Calculated properties

Crystal	Space group	System	Theory	Result
magnesium metasilicate (MgSiO3)	No. 61	-	r²SCAN	RMS atomic displacement (Mg, a axis, 298 K) 0.069 angstrom; rms vibrational amplitude of Mg in the b direction at 298 K 0.079 angstrom; Mg c-axis RMS displacement at 298 K 0.075 angstrom; RMS atomic displacement (Si, a axis, 298 K) 0.058 angstrom; rms vibrational amplitude of Si in the b direction at 298 K 0.058 angstrom; Si c-axis RMS displacement at 298 K 0.062 angstrom
CaFeLaO6Ti	No. 7	-	r²SCAN+U and HSE06	high-frequency relative permittivity 5.07; ionic dielectric constant 39.1; optical refractive index 2.25; double refraction 0.011; below-gap reflectance 0.148; high-frequency polarizability α∞ 16.2 Å³ per formula unit
CuGe4La2Pd	No. 38	-	r²SCAN	a-axis plasma energy 3.5 eV; ωp (E ∥ b) 3.8 eV; ωp (E ∥ c) 2.6 eV
Cu3PSe3S	Cm	at 300 K	r²SCAN	lattice component of thermal conductivity (κl) 2.9 W/m-K; isotopically pure κph 2.9 W/m-K; lattice thermal conductivity at a grain size of 100 nm 1.4 W/m-K; lattice heat diffusivity 1.5 mm²/s; volumetric heat capacity at constant volume 1.96 MJ/(m³ K); specific-heat-weighted anharmonic phonon linewidth in percent of frequency 4.0